Calculated properties

GGA-PBEsol predicts that BiAsO3 [P41] has a formation energy of -1.27 eV/atom.